Q: What does r2SCAN+rVV10 give for Zr4P3Te2 (P-3m1)?
A: The degree of current spin polarization (negative when minority-spin dominated) is 0.0 %, the r.m.s. velocity on the Fermi surface is 5.09 10⁵ m/s, the lowest Drude plasma frequency in any crystal direction is 1.39 eV, the ρλ product is 21.8 10⁻¹⁶ Ω m², the product of bulk resistivity and mean free path along the most favourable axis is 15.6 10⁻¹⁶ Ω m² and the ρλ figure of merit along the least favorable axis is 109.1 10⁻¹⁶ Ω m².

Q: What does r2SCAN+rVV10 give for Nb2CP (P63/mmc)?
A: The degree of current spin polarization (negative when minority-spin dominated) is 0.0 %, the r.m.s. velocity on the Fermi surface is 6.45 10⁵ m/s, the lowest Drude plasma frequency in any crystal direction is 4.98 eV, the ρλ product is 12.3 10⁻¹⁶ Ω m², the product of bulk resistivity and mean free path along the most favourable axis is 11.4 10⁻¹⁶ Ω m² and the ρλ figure of merit along the least favorable axis is 12.9 10⁻¹⁶ Ω m².

Task: estimate the r²SCAN result for half-Heusler TiFeSb.
Answer: degree of current spin polarization (negative when minority-spin dominated) -92 %, lowest Drude plasma frequency in any crystal direction 3.17 eV, highest Drude plasma frequency along any direction 3.17 eV, ρλ product 20.8 10⁻¹⁶ Ω m², product of bulk resistivity and mean free path along the most favourable axis 20.8 10⁻¹⁶ Ω m² and ρλ figure of merit along the least favorable axis 20.8 10⁻¹⁶ Ω m²

Task: estimate the r2SCAN+rVV10 result for Lu3Ir (Pnma).
Answer: degree of current spin polarization (negative when minority-spin dominated) 0.0 %, r.m.s. velocity on the Fermi surface 2.57 10⁵ m/s, lowest Drude plasma frequency in any crystal direction 2.08 eV, ρλ product 29.5 10⁻¹⁶ Ω m², product of bulk resistivity and mean free path along the most favourable axis 27.5 10⁻¹⁶ Ω m² and ρλ figure of merit along the least favorable axis 30.8 10⁻¹⁶ Ω m²

Q: What does r²SCAN give for TiTc2 (I4/mmm)?
A: The degree of current spin polarization (negative when minority-spin dominated) is 0.0 %, the lowest Drude plasma frequency in any crystal direction is 4.76 eV, the highest Drude plasma frequency along any direction is 6.03 eV, the ρλ product is 9.3 10⁻¹⁶ Ω m², the product of bulk resistivity and mean free path along the most favourable axis is 8.3 10⁻¹⁶ Ω m² and the ρλ figure of merit along the least favorable axis is 12.6 10⁻¹⁶ Ω m².

Q: What does r²SCAN give for ReBe12 (I4/mmm)?
A: The degree of current spin polarization (negative when minority-spin dominated) is 0.0 %, the lowest Drude plasma frequency in any crystal direction is 4.35 eV, the highest Drude plasma frequency along any direction is 4.97 eV, the ρλ product is 15.9 10⁻¹⁶ Ω m², the resistivity scaling figure of merit ρλ (best axis) is 13.8 10⁻¹⁶ Ω m² and the ρλ figure of merit along the least favorable axis is 17.2 10⁻¹⁶ Ω m².

Task: estimate the r²SCAN result for full-Heusler Ru2VSi.
Answer: degree of current spin polarization (negative when minority-spin dominated) 0.0 %, lowest Drude plasma frequency in any crystal direction 2.18 eV, highest Drude plasma frequency along any direction 2.18 eV, ρλ product 23.5 10⁻¹⁶ Ω m², product of bulk resistivity and mean free path along the most favourable axis 23.5 10⁻¹⁶ Ω m² and ρλ figure of merit along the least favorable axis 23.5 10⁻¹⁶ Ω m²

Q: What does r²SCAN give for BaThIr2N2 (P-4m2)?
A: The degree of current spin polarization (negative when minority-spin dominated) is 0.0 %.

Q: What does r2SCAN+rVV10 give for Zr3PdN (I4/mcm)?
A: The degree of current spin polarization (negative when minority-spin dominated) is 0.0 %, the r.m.s. velocity on the Fermi surface is 2.48 10⁵ m/s, the lowest Drude plasma frequency in any crystal direction is 2.66 eV, the ρλ product is 15.5 10⁻¹⁶ Ω m², the product of bulk resistivity and mean free path along the most favourable axis is 12.1 10⁻¹⁶ Ω m² and the ρλ figure of merit along the least favorable axis is 17.9 10⁻¹⁶ Ω m².

Q: What does r²SCAN give for Ca2Pt2Cd (Immm)?
A: The degree of current spin polarization (negative when minority-spin dominated) is 0.0 %.

Task: estimate the r²SCAN result for LiW3O9 (P-3m1).
Answer: degree of current spin polarization (negative when minority-spin dominated) 0.0 %, lowest Drude plasma frequency in any crystal direction 4.13 eV, highest Drude plasma frequency along any direction 4.14 eV, ρλ product 23.0 10⁻¹⁶ Ω m², product of bulk resistivity and mean free path along the most favourable axis 22.9 10⁻¹⁶ Ω m² and ρλ figure of merit along the least favorable axis 23.2 10⁻¹⁶ Ω m²

Task: estimate the r²SCAN result for Zr8Ti2Sb7 (P-31m).
Answer: degree of current spin polarization (negative when minority-spin dominated) 0.0 %, lowest Drude plasma frequency in any crystal direction 2.02 eV, highest Drude plasma frequency along any direction 2.15 eV, ρλ product 29.9 10⁻¹⁶ Ω m², product of bulk resistivity and mean free path along the most favourable axis 29.7 10⁻¹⁶ Ω m² and ρλ figure of merit along the least favorable axis 30.2 10⁻¹⁶ Ω m²

Task: estimate the r²SCAN result for Mn3CuAu (I4mm).
Answer: degree of current spin polarization (negative when minority-spin dominated) 0.0 %, lowest Drude plasma frequency in any crystal direction 1.22 eV, highest Drude plasma frequency along any direction 4.81 eV, ρλ product 17.2 10⁻¹⁶ Ω m², product of bulk resistivity and mean free path along the most favourable axis 11.9 10⁻¹⁶ Ω m² and ρλ figure of merit along the least favorable axis 137.9 10⁻¹⁶ Ω m²

Task: estimate the r²SCAN result for Ba3Sr2Ge3 (Cmcm).
Answer: degree of current spin polarization (negative when minority-spin dominated) 0.0 %, lowest Drude plasma frequency in any crystal direction 0.47 eV, highest Drude plasma frequency along any direction 0.94 eV, ρλ product 225.2 10⁻¹⁶ Ω m², product of bulk resistivity and mean free path along the most favourable axis 130.4 10⁻¹⁶ Ω m² and ρλ figure of merit along the least favorable axis 422.5 10⁻¹⁶ Ω m²

Task: estimate the r2SCAN+rVV10 result for Ti2CSb2 (I4/mmm).
Answer: degree of current spin polarization (negative when minority-spin dominated) 0.0 %, r.m.s. velocity on the Fermi surface 4.64 10⁵ m/s, lowest Drude plasma frequency in any crystal direction 1.74 eV, ρλ product 24.5 10⁻¹⁶ Ω m², product of bulk resistivity and mean free path along the most favourable axis 19.0 10⁻¹⁶ Ω m² and ρλ figure of merit along the least favorable axis 57.3 10⁻¹⁶ Ω m²

Q: What does r2SCAN+rVV10 give for Ba3ReN3 (P63/m)?
A: The degree of current spin polarization (negative when minority-spin dominated) is 0.0 %, the r.m.s. velocity on the Fermi surface is 1.80 10⁵ m/s, the lowest Drude plasma frequency in any crystal direction is 1.27 eV, the ρλ product is 51.2 10⁻¹⁶ Ω m², the product of bulk resistivity and mean free path along the most favourable axis is 36.6 10⁻¹⁶ Ω m² and the ρλ figure of merit along the least favorable axis is 63.9 10⁻¹⁶ Ω m².

Task: estimate the r²SCAN result for GaTi4N3 (P63/mmc).
Answer: degree of current spin polarization (negative when minority-spin dominated) 0.0 %, lowest Drude plasma frequency in any crystal direction 1.73 eV, highest Drude plasma frequency along any direction 1.82 eV, ρλ product 49.5 10⁻¹⁶ Ω m², product of bulk resistivity and mean free path along the most favourable axis 47.0 10⁻¹⁶ Ω m² and ρλ figure of merit along the least favorable axis 50.8 10⁻¹⁶ Ω m²

Q: What does r²SCAN give for cubic Laves phase ThOs2?
A: The degree of current spin polarization (negative when minority-spin dominated) is 0.0 %, the lowest Drude plasma frequency in any crystal direction is 2.69 eV, the highest Drude plasma frequency along any direction is 2.69 eV, the ρλ product is 19.1 10⁻¹⁶ Ω m², the product of bulk resistivity and mean free path along the most favourable axis is 19.1 10⁻¹⁶ Ω m² and the ρλ figure of merit along the least favorable axis is 19.1 10⁻¹⁶ Ω m².

Task: estimate the r2SCAN+rVV10 result for Chevrel-phase CuMo3S4 (P-1).
Answer: degree of current spin polarization (negative when minority-spin dominated) 0.0 %, r.m.s. velocity on the Fermi surface 1.95 10⁵ m/s, lowest Drude plasma frequency in any crystal direction 1.57 eV, ρλ product 31.0 10⁻¹⁶ Ω m², product of bulk resistivity and mean free path along the most favourable axis 26.3 10⁻¹⁶ Ω m² and ρλ figure of merit along the least favorable axis 41.8 10⁻¹⁶ Ω m²

Task: estimate the r²SCAN result for β1-Mg3In.
Answer: degree of current spin polarization (negative when minority-spin dominated) 0.0 %, lowest Drude plasma frequency in any crystal direction 5.88 eV, highest Drude plasma frequency along any direction 6.00 eV, ρλ product 13.2 10⁻¹⁶ Ω m², product of bulk resistivity and mean free path along the most favourable axis 13.0 10⁻¹⁶ Ω m² and ρλ figure of merit along the least favorable axis 13.6 10⁻¹⁶ Ω m²

Task: estimate the r2SCAN+rVV10 result for KMo3Se9 (P1).
Answer: degree of current spin polarization (negative when minority-spin dominated) 0.0 %, r.m.s. velocity on the Fermi surface 6.42 10⁵ m/s, lowest Drude plasma frequency in any crystal direction 0.18 eV, ρλ product 101.4 10⁻¹⁶ Ω m², product of bulk resistivity and mean free path along the most favourable axis 35.6 10⁻¹⁶ Ω m² and largest principal plasma frequency 3.06 eV

Q: What does r²SCAN give for Lu5Pt3 (P63/mcm)?
A: The degree of current spin polarization (negative when minority-spin dominated) is 0.0 %, the lowest Drude plasma frequency in any crystal direction is 2.48 eV, the highest Drude plasma frequency along any direction is 3.45 eV, the ρλ product is 18.9 10⁻¹⁶ Ω m², the product of bulk resistivity and mean free path along the most favourable axis is 13.1 10⁻¹⁶ Ω m² and the ρλ figure of merit along the least favorable axis is 24.3 10⁻¹⁶ Ω m².

Q: What does r²SCAN give for Ti2GaSb3 (P-4m2)?
A: The degree of current spin polarization (negative when minority-spin dominated) is 0.0 %, the lowest Drude plasma frequency in any crystal direction is 1.72 eV, the highest Drude plasma frequency along any direction is 4.17 eV, the ρλ product is 20.5 10⁻¹⁶ Ω m², the product of bulk resistivity and mean free path along the most favourable axis is 14.9 10⁻¹⁶ Ω m² and the ρλ figure of merit along the least favorable axis is 82.6 10⁻¹⁶ Ω m².

Task: estimate the r²SCAN result for Mn2Pt4P (I4/mmm).
Answer: degree of current spin polarization (negative when minority-spin dominated) 0.0 %, lowest Drude plasma frequency in any crystal direction 3.39 eV, highest Drude plasma frequency along any direction 4.12 eV, ρλ product 21.2 10⁻¹⁶ Ω m², product of bulk resistivity and mean free path along the most favourable axis 19.6 10⁻¹⁶ Ω m² and ρλ figure of merit along the least favorable axis 25.4 10⁻¹⁶ Ω m²

Task: estimate the r2SCAN+rVV10 result for AgAl4 (P63/mmc).
Answer: degree of current spin polarization (negative when minority-spin dominated) 0.0 %, r.m.s. velocity on the Fermi surface 11.26 10⁵ m/s, lowest Drude plasma frequency in any crystal direction 7.55 eV, ρλ product 9.4 10⁻¹⁶ Ω m², product of bulk resistivity and mean free path along the most favourable axis 8.3 10⁻¹⁶ Ω m² and ρλ figure of merit along the least favorable axis 10.1 10⁻¹⁶ Ω m²

Q: What does r²SCAN give for Th3Al2C (P4132)?
A: The degree of current spin polarization (negative when minority-spin dominated) is 0.0 %, the lowest Drude plasma frequency in any crystal direction is 1.61 eV, the highest Drude plasma frequency along any direction is 1.61 eV, the ρλ product is 35.7 10⁻¹⁶ Ω m², the product of bulk resistivity and mean free path along the most favourable axis is 35.7 10⁻¹⁶ Ω m² and the ρλ figure of merit along the least favorable axis is 35.7 10⁻¹⁶ Ω m².

Task: estimate the r2SCAN+rVV10 result for ThBeGe (P63/mmc).
Answer: degree of current spin polarization (negative when minority-spin dominated) 0.0 %

Q: What does r²SCAN give for Sc5Rh4Cd7 (P4/mmm)?
A: The degree of current spin polarization (negative when minority-spin dominated) is 0.0 %, the lowest Drude plasma frequency in any crystal direction is 3.54 eV, the highest Drude plasma frequency along any direction is 4.35 eV, the ρλ product is 18.8 10⁻¹⁶ Ω m², the product of bulk resistivity and mean free path along the most favourable axis is 17.3 10⁻¹⁶ Ω m² and the ρλ figure of merit along the least favorable axis is 22.9 10⁻¹⁶ Ω m².

Q: What does r²SCAN give for RuIr3B (P3m1)?
A: The degree of current spin polarization (negative when minority-spin dominated) is 0.0 %, the lowest Drude plasma frequency in any crystal direction is 4.55 eV, the highest Drude plasma frequency along any direction is 8.12 eV, the ρλ product is 6.2 10⁻¹⁶ Ω m², the product of bulk resistivity and mean free path along the most favourable axis is 4.8 10⁻¹⁶ Ω m² and the ρλ figure of merit along the least favorable axis is 13.8 10⁻¹⁶ Ω m².

Task: estimate the r²SCAN result for η-Hf3N2 (R-3m).
Answer: degree of current spin polarization (negative when minority-spin dominated) 0.0 %

Q: What does r2SCAN+rVV10 give for h-ZrRuP (P-62m)?
A: The degree of current spin polarization (negative when minority-spin dominated) is 0.0 %, the r.m.s. velocity on the Fermi surface is 2.46 10⁵ m/s, the lowest Drude plasma frequency in any crystal direction is 2.01 eV, the ρλ product is 15.6 10⁻¹⁶ Ω m², the product of bulk resistivity and mean free path along the most favourable axis is 7.6 10⁻¹⁶ Ω m² and the ρλ figure of merit along the least favorable axis is 32.5 10⁻¹⁶ Ω m².

Task: estimate the r2SCAN+rVV10 result for NdNiSb (P63/mmc).
Answer: degree of current spin polarization (negative when minority-spin dominated) 0.0 %, r.m.s. velocity on the Fermi surface 3.96 10⁵ m/s, lowest Drude plasma frequency in any crystal direction 1.94 eV, ρλ product 27.8 10⁻¹⁶ Ω m², product of bulk resistivity and mean free path along the most favourable axis 23.4 10⁻¹⁶ Ω m² and ρλ figure of merit along the least favorable axis 44.5 10⁻¹⁶ Ω m²